Computed values

Compound  Symmetry  System  Method  a [Å]  c [Å]  Mean dopant–neighbour distance over the 3 closest atoms [Å]  Volumetric strain based on volume per atom [%]
Sn₂GeSeTe₂  #156  Tl at the Sn position (3-fold site), substituted fraction x = 1/8  r²SCAN  4.287  11.25  3.091  0.267